{"compound": "Al₂O₃", "space_group": "No. 167", "system": "(011̄2) cleavage through a layer of substitutional Sc on Al sites, corundum-type structure, 2.05 Sc per nm² or 1 per 2 primitive cells of the plane, neutral cell, cut between atomic planes 1.35 Å apart, with O outermost on both sides, with Sc on the relaxed surface after cleaving", "method": "DFT (r2SCAN)", "Bader charge of Sc [e]": 2.07, "shortest Sc-O distance [Å]": 1.91, "height of Sc above the outermost host atom [Å]": -0.12}